DFT results

Sb4Se3 (space group R-3m, no. 166) | PBE | net magnetic moment μ 0.0 Bohr magnetons per atom
cesium hexafluorophosphate (space group P6_3/mmc, no. 194) | r²SCAN | net magnetic moment μ 0.0 Bohr magnetons per atom
Au2SrSi2 (space group I4/mmm, no. 139) | PBE | net magnetic moment μ 0.0 Bohr magnetons per atom
Mg10O10S (space group P2, no. 3) | r2SCAN+rVV10 | net magnetic moment μ 0.0 Bohr magnetons per atom